At the rev-vdW-DF2 level, the band of the symmetric P-H stretch of PH2 bonded to Si (one mode per cell) at the reacting site after the step PH3(g) → PH2* + H* (at two neighbouring top atoms (bare Si and bare Si)) on otherwise H-passivated (111) surface of Si (in-plane cell area of 1.2 nm²) (remark: the product may have lower forms) shows a harmonic vibrational wavenumber ν̃ of 2273 cm-1.
According to PBE0-D3(BJ)//ωB97X-D3(BJ), the gas-phase dipolar dissociation e⁻ + Fe(CO)4(PH3) → Fe(CO)3(PH3)⁻ + CO⁺ + e⁻ (remark: not checked against measurements) has a thermodynamic threshold energy at 0 K of 13.94 eV.
At the scalar-relativistic r2SCAN level, an isolated neutral Ga–Ru atom pair (lowest state found, V(r)/(Z_1Z_2e²/4πε_0r)) (remark: not checked against measurements) shows a screening function at an interatomic distance of 1.3 Å of 0.00236, a screening function at an interatomic distance of 1.4 Å of 0.00157, a screening function at an interatomic distance of 1.5 Å of 0.000983, a screening function at an interatomic distance of 1.6 Å of 0.000561, a screening function at an interatomic distance of 1.8 Å of 6.51e-05 and a screening function at an interatomic distance of 2 Å of -0.000156.
According to r2SCAN+rVV10, isolated In atom on free-standing monolayer h-BN with a 55-77 Stone-Wales defect (as adsorbed, incident from above, supercell with 72 atoms in the sheet) (remark: the atom heals the defect) has a HOMO energy relative to the vacuum level on the atom's side of -2.97 eV and a LUMO energy relative to the vacuum level on the atom's side of -2.40 eV.
At the r²SCAN level, O-vacancy defect near the interface between SiO2 and Si(001) (0.0 Å into the Si from interface 1, total charge 0, reaction: Si-Si + HF → Si-F + H-Si) (remark: one path at one site in one model; an end point may not be fully relaxed; the path dips below its start; the reactants have a lower arrangement; not checked against measurements) shows an EIS − E(site⁰) − E(HF, gas) of -0.08 eV.
According to HSE06, tetragonal (P42/nmc) Hf0.5Zr0.5O2 co-doped with Al on 3.12% and Y on 3.12% of the cation sites, with compensating vacancies on 1.56% of the O sites (fully relaxed, single Hf15Zr15AlYO63 SQS) (remark: not checked against measurements; the tetragonal cell is distorted, and is tetragonal only on average) has an ε∞ (mean) of 4.49.
According to r²SCAN, Sc_{Si} in β-trisilicon tetranitride has a nearest-neighbour Sc–N distance, charge state 0 of 1.97 Å, a distance of the Sc atom from the lattice site, charge 0 of 0.14 Å, a nearest-neighbour Sc–N distance, charge state -1 of 1.99 Å, a distance of the Sc atom from the lattice site, charge -1 of 0.14 Å, a nearest-neighbour Sc–N distance, charge state -2 of 2.00 Å and a distance of the Sc atom from the lattice site, charge -2 of 0.31 Å.
According to ωB97M(2)//PBE0-D3(BJ), the gas-phase reaction CH2 → CH + H has a bond strength as the dissociation enthalpy at T = 298 K of 427.5 kJ/mol.
According to r2SCAN+rVV10, monoclinic (P21/c) HfO2 with Eu on 12.5% of the cation sites and compensating vacancies on 3.12% of the O sites (stress-free, one quasi-random Hf28Eu4O62 cell) has a lattice parameter β of the monoclinic cell of 98.8 degrees and a volume/cation of 35.19 Å3.
According to r2SCAN with a full core hole, an O atom (of a hydroxyl; neighbours Zn at 1.96 Å (which has 4 O), Zn at 2.01 Å (4 O), In at 2.36 Å (5 O); H at 0.980 Å; 0.98 Å from the defect) at interstitial H (charge +1; as a hydroxyl; nearest metals Zn at 2.3 Å, Zn at 2.4 Å, Zn at 2.5 Å, Zn at 2.6 Å and In at 2.7 Å) in amorphous In-Ga-Zn oxide (In:Ga:Zn = 1:1:4) (remark: such values missed their lab check; a learned potential made the glass) has an O K-edge absorption onset shift relative to the same atom without the defect of 2.39 eV and an O K-edge XANES centroid shift (same atom, with defect minus without) of 0.83 eV.
According to LC-ωPBE-D3(BJ)/SMD//B3LYP-D4, the aqueous reaction in which F⁻ breaks the Ge-Ge bond of the Ge model cluster Ge(GeH3)2(OH)-GeH3 (3 more waters included explicitly, 1 mol dm⁻³ etchant, proceeds directly with no adduct) (remark: this method missed its lab check; ωB97M-V's barriers for Ge and SiGe are far above those from measured etch rates) has a maximum Gibbs energy rise from the reactants or any minimum to a later transition state at 25 °C of 143.0 kJ/mol and a log10(k_Eyring/s⁻¹) per bond at 25 °C with 1 mol/L etchant of -12.3.
According to rev-vdW-DF2 + harmonic transition-state theory, outward diffusion of H at the Si-terminated Mo3Si(110) surface (1.5 H atoms/nm², from its most stable site up to 2.15 Å deep to that on the surface, no tunneling) (remark: not checked against measurements) has a log₁₀ rate constant (s⁻¹) at 200 °C of 12.2, a log₁₀ rate constant (s⁻¹) at 300 °C of 12.4 and a log₁₀ rate constant (s⁻¹) at 400 °C of 12.5.